Relaxed structures from a DFT study of CH3CH2CH3 adsorbed on Al-terminated D023-ZrAl3(110)

They can include metastable forms and reference structures, such as a clean host or a free molecule. Learned potentials proposed many of the starting structures, and made any amorphous part.

A slab (Al66C3H8Zr18), relaxed in rev-vdW-DF2 with the first 48 atoms held:
95
Lattice="12.1265 0 0 -0.2084 12.1247 0 0 0 27.5" pbc="T T F"
Al 6.063 0 6
Al 0.993 1.01 6
Al 8.05 2.021 6
Al 2.979 3.031 6
Al 10.036 4.042 6
Al 4.966 5.052 6
Al -0.104 6.062 6
Al 6.952 7.073 6
Al 1.882 8.083 6
Al 8.938 9.094 6
Al 3.869 10.104 6
Al 10.925 11.114 6
Al 3.529 0.505 7.417
Zr 10.662 1.439 7.417
Zr 5.437 2.602 7.417
Al 0.444 3.537 7.417
Al 7.502 4.546 7.417
Zr 2.508 5.481 7.417
Zr 9.41 6.644 7.417
Al 4.416 7.579 7.417
Al 11.474 8.588 7.417
Zr 6.481 9.523 7.417
Zr 1.256 10.685 7.417
Al 8.389 11.62 7.417
Al 6.063 0 8.834
Al 0.993 1.01 8.834
Al 8.05 2.021 8.834
Al 2.979 3.031 8.834
Al 10.036 4.042 8.834
Al 4.966 5.052 8.834
Al -0.104 6.062 8.834
Al 6.952 7.073 8.834
Al 1.882 8.083 8.834
Al 8.938 9.094 8.834
Al 3.869 10.104 8.834
Al 10.925 11.114 8.834
Zr 3.451 0.581 10.25
Al 10.584 1.516 10.25
Al 5.515 2.525 10.25
Zr 0.522 3.46 10.25
Zr 7.423 4.623 10.25
Al 2.43 5.558 10.25
Al 9.488 6.567 10.25
Zr 4.495 7.502 10.25
Zr 11.396 8.665 10.25
Al 6.403 9.599 10.25
Al 1.334 10.608 10.25
Zr 8.467 11.543 10.25
Al 6.064 0 11.587
Al 8.05 2.021 11.587
Al 10.036 4.042 11.587
Al -0.105 6.061 11.586
Al 1.882 8.083 11.58
Al 3.869 10.104 11.587
Al 1.006 1.025 11.721
Al 2.967 3.018 11.721
Al 4.979 5.066 11.722
Al 6.94 7.06 11.722
Al 8.952 9.107 11.722
Al 10.912 11.102 11.719
Zr 5.445 2.595 13.05
Zr 2.5 5.489 13.048
Zr 1.264 10.678 13.046
Zr 10.654 1.447 13.05
Zr 9.418 6.636 13.05
Zr 6.473 9.53 13.051
Al 3.465 0.567 13.419
Al 0.507 3.475 13.419
Al 7.438 4.609 13.42
Al 4.481 7.516 13.422
Al 11.412 8.651 13.416
Al 8.451 11.559 13.419
Al 6.063 0 14.238
Al 8.049 2.021 14.238
Al 10.036 4.042 14.238
Al -0.104 6.063 14.235
Al 1.883 8.083 14.227
Al 3.867 10.104 14.237
Al 1.002 1.018 14.543
Al 2.97 3.023 14.545
Al 4.974 5.061 14.546
Al 6.944 7.064 14.546
Al 8.949 9.103 14.546
Al 10.916 11.106 14.538
H 11.894 8.558 16.658
H 2.212 8.256 17.263
H 1.075 10.604 17.34
H 1.261 6.811 17.678
C 0.117 8.681 17.701
H 11.5 10.734 17.843
C 1.4 7.878 17.909
C 0.305 10.167 17.997
H 11.442 8.271 18.338
H 1.752 7.957 18.95
H 0.625 10.327 19.039

A slab (Al66C3H8Zr18), relaxed in rev-vdW-DF2 with the first 48 atoms held:
95
Lattice="12.1265 0 0 -0.2084 12.1247 0 0 0 27.5" pbc="T T F"
Al 6.063 0 6
Al 0.993 1.01 6
Al 8.05 2.021 6
Al 2.979 3.031 6
Al 10.036 4.042 6
Al 4.966 5.052 6
Al -0.104 6.062 6
Al 6.952 7.073 6
Al 1.882 8.083 6
Al 8.938 9.094 6
Al 3.869 10.104 6
Al 10.925 11.114 6
Al 3.529 0.505 7.417
Zr 10.662 1.439 7.417
Zr 5.437 2.602 7.417
Al 0.444 3.537 7.417
Al 7.502 4.546 7.417
Zr 2.508 5.481 7.417
Zr 9.41 6.644 7.417
Al 4.416 7.579 7.417
Al 11.474 8.588 7.417
Zr 6.481 9.523 7.417
Zr 1.256 10.685 7.417
Al 8.389 11.62 7.417
Al 6.063 0 8.834
Al 0.993 1.01 8.834
Al 8.05 2.021 8.834
Al 2.979 3.031 8.834
Al 10.036 4.042 8.834
Al 4.966 5.052 8.834
Al -0.104 6.062 8.834
Al 6.952 7.073 8.834
Al 1.882 8.083 8.834
Al 8.938 9.094 8.834
Al 3.869 10.104 8.834
Al 10.925 11.114 8.834
Zr 3.451 0.581 10.25
Al 10.584 1.516 10.25
Al 5.515 2.525 10.25
Zr 0.522 3.46 10.25
Zr 7.423 4.623 10.25
Al 2.43 5.558 10.25
Al 9.488 6.567 10.25
Zr 4.495 7.502 10.25
Zr 11.396 8.665 10.25
Al 6.403 9.599 10.25
Al 1.334 10.608 10.25
Zr 8.467 11.543 10.25
Al 6.062 -0.001 11.586
Al 8.05 2.021 11.581
Al 10.036 4.042 11.583
Al -0.104 6.063 11.587
Al 1.882 8.083 11.587
Al 3.868 10.103 11.587
Al 1.006 1.024 11.722
Al 2.966 3.018 11.722
Al 4.978 5.065 11.72
Al 6.939 7.06 11.721
Al 8.951 9.107 11.722
Al 10.911 11.101 11.722
Zr 10.654 1.447 13.049
Zr 5.445 2.594 13.047
Zr 2.5 5.489 13.05
Zr 9.418 6.636 13.048
Zr 1.263 10.677 13.05
Zr 6.473 9.53 13.05
Al 3.465 0.566 13.419
Al 0.508 3.474 13.422
Al 7.438 4.607 13.412
Al 4.48 7.516 13.42
Al 11.411 8.649 13.419
Al 8.453 11.556 13.422
Al 6.063 0.001 14.237
Al 8.048 2.019 14.227
Al 10.036 4.043 14.231
Al -0.105 6.063 14.238
Al 1.882 8.083 14.237
Al 3.868 10.104 14.237
Al 1.001 1.019 14.545
Al 2.973 3.022 14.546
Al 4.975 5.058 14.542
Al 6.945 7.062 14.543
Al 8.947 9.1 14.546
Al 10.916 11.106 14.546
H 7.491 4.222 16.553
H 8.245 1.922 17.317
H 9.891 3.924 17.322
C 7.733 4.021 17.613
H 6.519 2.2 17.657
H 9.285 5.563 17.657
C 7.538 2.535 17.905
C 9.152 4.5 17.908
H 7.011 4.613 18.202
H 7.722 2.311 18.968
H 9.407 4.365 18.97

A slab (Al66C3H8Zr18), relaxed in rev-vdW-DF2 with the first 48 atoms held:
95
Lattice="12.1265 0 0 -0.2084 12.1247 0 0 0 27.5" pbc="T T F"
Al 6.063 0 6
Al 0.993 1.01 6
Al 8.05 2.021 6
Al 2.979 3.031 6
Al 10.036 4.042 6
Al 4.966 5.052 6
Al -0.104 6.062 6
Al 6.952 7.073 6
Al 1.882 8.083 6
Al 8.938 9.094 6
Al 3.869 10.104 6
Al 10.925 11.114 6
Al 3.529 0.505 7.417
Zr 10.662 1.439 7.417
Zr 5.437 2.602 7.417
Al 0.444 3.537 7.417
Al 7.502 4.546 7.417
Zr 2.508 5.481 7.417
Zr 9.41 6.644 7.417
Al 4.416 7.579 7.417
Al 11.474 8.588 7.417
Zr 6.481 9.523 7.417
Zr 1.256 10.685 7.417
Al 8.389 11.62 7.417
Al 6.063 0 8.834
Al 0.993 1.01 8.834
Al 8.05 2.021 8.834
Al 2.979 3.031 8.834
Al 10.036 4.042 8.834
Al 4.966 5.052 8.834
Al -0.104 6.062 8.834
Al 6.952 7.073 8.834
Al 1.882 8.083 8.834
Al 8.938 9.094 8.834
Al 3.869 10.104 8.834
Al 10.925 11.114 8.834
Zr 3.451 0.581 10.25
Al 10.584 1.516 10.25
Al 5.515 2.525 10.25
Zr 0.522 3.46 10.25
Zr 7.423 4.623 10.25
Al 2.43 5.558 10.25
Al 9.488 6.567 10.25
Zr 4.495 7.502 10.25
Zr 11.396 8.665 10.25
Al 6.403 9.599 10.25
Al 1.334 10.608 10.25
Zr 8.467 11.543 10.25
Al 6.063 0 11.587
Al 8.05 2.021 11.587
Al 10.036 4.042 11.587
Al -0.105 6.062 11.587
Al 1.881 8.083 11.584
Al 3.869 10.104 11.581
Al 1.006 1.024 11.722
Al 2.967 3.018 11.722
Al 4.979 5.065 11.722
Al 6.94 7.06 11.719
Al 8.952 9.107 11.722
Al 10.912 11.101 11.721
Zr 10.654 1.447 13.05
Zr 2.5 5.489 13.049
Zr 6.473 9.53 13.047
Zr 1.264 10.677 13.048
Zr 5.445 2.594 13.05
Zr 9.417 6.636 13.05
Al 3.465 0.568 13.422
Al 0.507 3.475 13.42
Al 7.438 4.607 13.419
Al 4.479 7.517 13.415
Al 11.41 8.65 13.419
Al 8.452 11.558 13.419
Al 6.063 -0.001 14.238
Al 8.049 2.02 14.238
Al 10.036 4.041 14.238
Al -0.104 6.062 14.238
Al 1.881 8.083 14.232
Al 3.868 10.105 14.228
Al 1.002 1.018 14.545
Al 2.97 3.023 14.546
Al 4.973 5.062 14.544
Al 6.943 7.064 14.539
Al 8.946 9.103 14.545
Al 10.917 11.105 14.545
H 4.164 7.835 16.634
H 3.884 10.272 17.283
H 6.213 9.1 17.379
H 2.418 9.333 17.647
C 4.271 8.163 17.686
H 6.31 7.388 17.854
C 3.481 9.451 17.904
C 5.753 8.325 18.014
H 3.838 7.354 18.298
H 3.542 9.781 18.953
H 5.898 8.624 19.064

A slab (Al66C3H8Zr18), relaxed in rev-vdW-DF2 with the first 48 atoms held:
95
Lattice="12.1265 0 0 -0.2084 12.1247 0 0 0 27.5" pbc="T T F"
Al 6.063 0 6
Al 0.993 1.01 6
Al 8.05 2.021 6
Al 2.979 3.031 6
Al 10.036 4.042 6
Al 4.966 5.052 6
Al -0.104 6.062 6
Al 6.952 7.073 6
Al 1.882 8.083 6
Al 8.938 9.094 6
Al 3.869 10.104 6
Al 10.925 11.114 6
Al 3.529 0.505 7.417
Zr 10.662 1.439 7.417
Zr 5.437 2.602 7.417
Al 0.444 3.537 7.417
Al 7.502 4.546 7.417
Zr 2.508 5.481 7.417
Zr 9.41 6.644 7.417
Al 4.416 7.579 7.417
Al 11.474 8.588 7.417
Zr 6.481 9.523 7.417
Zr 1.256 10.685 7.417
Al 8.389 11.62 7.417
Al 6.063 0 8.834
Al 0.993 1.01 8.834
Al 8.05 2.021 8.834
Al 2.979 3.031 8.834
Al 10.036 4.042 8.834
Al 4.966 5.052 8.834
Al -0.104 6.062 8.834
Al 6.952 7.073 8.834
Al 1.882 8.083 8.834
Al 8.938 9.094 8.834
Al 3.869 10.104 8.834
Al 10.925 11.114 8.834
Zr 3.451 0.581 10.25
Al 10.584 1.516 10.25
Al 5.515 2.525 10.25
Zr 0.522 3.46 10.25
Zr 7.423 4.623 10.25
Al 2.43 5.558 10.25
Al 9.488 6.567 10.25
Zr 4.495 7.502 10.25
Zr 11.396 8.665 10.25
Al 6.403 9.599 10.25
Al 1.334 10.608 10.25
Zr 8.467 11.543 10.25
Al 6.064 0 11.587
Al 8.05 2.021 11.587
Al 10.036 4.041 11.587
Al -0.105 6.061 11.584
Al 1.882 8.083 11.579
Al 3.869 10.104 11.587
Al 1.006 1.024 11.722
Al 2.967 3.018 11.721
Al 4.979 5.065 11.722
Al 6.94 7.06 11.722
Al 8.952 9.107 11.723
Al 10.912 11.101 11.72
Zr 5.445 2.594 13.05
Zr 2.5 5.488 13.048
Zr 9.418 6.636 13.05
Zr 1.264 10.677 13.047
Zr 10.654 1.446 13.051
Zr 6.474 9.53 13.051
Al 3.466 0.566 13.419
Al 0.508 3.473 13.419
Al 7.438 4.608 13.42
Al 4.482 7.515 13.422
Al 11.412 8.649 13.416
Al 8.452 11.557 13.42
Al 6.063 0 14.238
Al 8.05 2.02 14.238
Al 10.036 4.041 14.238
Al -0.104 6.061 14.231
Al 1.884 8.082 14.224
Al 3.868 10.104 14.238
Al 1.003 1.017 14.545
Al 2.97 3.022 14.545
Al 4.973 5.06 14.545
Al 6.945 7.063 14.546
Al 8.95 9.101 14.547
Al 10.918 11.105 14.542
H 11.931 8.318 16.646
H 2.255 7.99 17.231
H 1.13 10.344 17.343
H 1.296 6.545 17.622
C 0.165 8.422 17.687
C 1.443 7.606 17.873
H 11.561 10.476 17.866
C 0.365 9.902 18.003
H 11.492 8.007 18.324
H 1.801 7.662 18.913
H 0.697 10.045 19.044

A slab (Al66C3H8Zr18), relaxed in rev-vdW-DF2 with the first 48 atoms held:
95
Lattice="12.1265 0 0 -0.2084 12.1247 0 0 0 27.5" pbc="T T F"
Al 6.063 0 6
Al 0.993 1.01 6
Al 8.05 2.021 6
Al 2.979 3.031 6
Al 10.036 4.042 6
Al 4.966 5.052 6
Al -0.104 6.062 6
Al 6.952 7.073 6
Al 1.882 8.083 6
Al 8.938 9.094 6
Al 3.869 10.104 6
Al 10.925 11.114 6
Al 3.529 0.505 7.417
Zr 10.662 1.439 7.417
Zr 5.437 2.602 7.417
Al 0.444 3.537 7.417
Al 7.502 4.546 7.417
Zr 2.508 5.481 7.417
Zr 9.41 6.644 7.417
Al 4.416 7.579 7.417
Al 11.474 8.588 7.417
Zr 6.481 9.523 7.417
Zr 1.256 10.685 7.417
Al 8.389 11.62 7.417
Al 6.063 0 8.834
Al 0.993 1.01 8.834
Al 8.05 2.021 8.834
Al 2.979 3.031 8.834
Al 10.036 4.042 8.834
Al 4.966 5.052 8.834
Al -0.104 6.062 8.834
Al 6.952 7.073 8.834
Al 1.882 8.083 8.834
Al 8.938 9.094 8.834
Al 3.869 10.104 8.834
Al 10.925 11.114 8.834
Zr 3.451 0.581 10.25
Al 10.584 1.516 10.25
Al 5.515 2.525 10.25
Zr 0.522 3.46 10.25
Zr 7.423 4.623 10.25
Al 2.43 5.558 10.25
Al 9.488 6.567 10.25
Zr 4.495 7.502 10.25
Zr 11.396 8.665 10.25
Al 6.403 9.599 10.25
Al 1.334 10.608 10.25
Zr 8.467 11.543 10.25
Al 6.063 0 11.587
Al 8.049 2.021 11.587
Al 10.036 4.041 11.587
Al -0.104 6.061 11.587
Al 1.882 8.083 11.584
Al 3.869 10.104 11.586
Al 1.006 1.025 11.722
Al 2.966 3.018 11.722
Al 4.979 5.065 11.722
Al 6.939 7.059 11.721
Al 8.95 9.106 11.719
Al 10.912 11.103 11.716
Zr 5.444 2.594 13.05
Zr 2.501 5.488 13.05
Zr 9.418 6.635 13.048
Zr 6.472 9.53 13.049
Zr 1.264 10.677 13.046
Zr 10.654 1.447 13.05
Al 3.464 0.566 13.42
Al 0.507 3.475 13.418
Al 7.439 4.607 13.418
Al 4.481 7.515 13.421
Al 11.411 8.65 13.418
Al 8.451 11.559 13.422
Al 6.062 0 14.238
Al 8.049 2.021 14.238
Al 10.036 4.042 14.238
Al -0.105 6.062 14.238
Al 1.883 8.082 14.233
Al 3.868 10.103 14.236
Al 1.002 1.018 14.544
Al 2.97 3.021 14.545
Al 4.975 5.06 14.544
Al 6.945 7.062 14.545
Al 8.946 9.1 14.536
Al 10.918 11.107 14.533
H 11.843 8.391 16.8
H 1.559 10.24 17.009
H 11.236 10.794 17.262
H 10.389 8.495 17.817
C 11.468 8.71 17.787
C 11.763 10.188 18.028
C 1.128 10.508 17.987
H 1.322 11.578 18.154
H 11.958 8.081 18.547
H 1.672 9.941 18.759
H 11.336 10.503 18.995
